β-gallium(III) oxide, C incorporated on the O sublattice neighboring Ti incorporated on the Ga sublattice, q = -1, 4-coordinate O and 6-coordinate Ga sites, point group C1 by HSE06 at r2SCAN's lattice → shortest C–Ga bond length at the defect 1.880 Å